Simulation summary

compound  space group  method  remark  formation enthalpy [eV per atom]
Ca$_4$TeSBr$_2$  P2/m  PBEsol+D3(BJ)  doubtful: it includes the strain energy of another functional's geometry  -1.80